| Compound | System | Functional | Result |
|---|---|---|---|
| the product complex of the gas-phase ligand exchange Ti(CH3)2Cp2 + Zn(C2H5)2 → Ti(C2H5)(CH3)Cp2 + Zn(C2H5)(CH3) | singlet | ωB97X-D3(BJ) | distance between the Zn and C atoms that become bonded in the reaction 1.96 angstrom; Mayer bond order of the Zn–C bond formed in the reaction 1.00 |
| vapor-phase conversion of W(CH3)6 and Zn(C2H5)2 into W(C2H5)(CH3)5 and Zn(C2H5)(CH3) by exchange of ligands | - | ωB97X-D3(BJ) | r(Zn–C) for the bond formed in the second product 1.94 angstrom; Mayer bond order (MBO) of the newly formed Zn–C bond in the second product 1.01; Hirshfeld partial charge q(Zn) in the second product 0.48 e |